Q: What does r²SCAN+D3(BJ)-ATM give for monoclinic CuNbO3 (space group C2/m)?
A: The frequency of the lowest Γ-point optical mode (negative values denote imaginary frequencies) is 38.89 cm-1.

Task: estimate the PET-MAD-S 1.6 (machine-learned potential) result for trigonal GaInAsSb (space group P3m1) (biaxial ε_∥ = -0.75%, (11-20) plane).
Answer: frequency of the lowest Γ-point optical mode (negative values denote imaginary frequencies) 25.84 cm-1

Q: What does HSE06 give for tetragonal Cs2ZnCl2Br2 (space group I4/mmm)?
A: The frequency of the lowest Γ-point optical mode (negative values denote imaginary frequencies) is -94.13 cm-1.

Task: estimate the PBEsol result for orthorhombic RbAuO2 (space group Cmcm).
Answer: frequency of the lowest Γ-point optical mode (negative values denote imaginary frequencies) 61.51 cm-1, orientation-averaged phonon thermal conductivity at 300 K 3.954 W m-1 K-1 and isotropic average of the lattice thermal conductivity tensor at 300 K in the absence of isotopic disorder 3.961 W m-1 K-1